clean Mo(110) surface, surface Mo atom (bonded to H and 10 Mo; level with the adsorbate-free surface's top heavy atom) beside reacted W(NtBu)2(NMe2)2 (split into C10H24N3W (on Mo) and C2H6N (on Mo)), surface coverage 0.65 nm⁻²
functional: PBEsol ΔSCF on r2SCAN+rVV10 geometries
remark: its lab check passed, but had no case like this; other products may be lower
core-level Mo 3d5/2 binding energy (from the Fermi level, calibrated to one measured line): 227.70 eV
core-level Mo 3d5/2 binding-energy shift (relative to the substrate's own line): -0.19 eV